Calculations on a freestanding Hf0.5Zr0.5O2 membrane with (100) faces and 6 cation layers, derived from the antipolar orthorhombic Pbca polymorph (indices in the a, b, c = 10.0, 5.2, 5.1 Å setting, Hf/Zr alternating plane by plane, after adsorption of 1 NH3 per side per 27 Å² cell) with r2SCAN+rVV10 (remark: not checked against measurements) yield a mean metal–ligand bond length of surface NH3 species attached to 1 metal centre of 2.32 angstrom, a ⟨q_Bader⟩ of μ_1-NH3 at the surface of 0.07 e, a ⟨dM–O⟩ for surface μ_2-O of 2.01 angstrom, an average Bader charge on surface O atoms bonded to 2 cations of -1.27 e, a ⟨dM–O⟩ for surface μ_4-O of 2.22 angstrom and an average Bader charge on surface O atoms bonded to 4 cations of -1.36 e.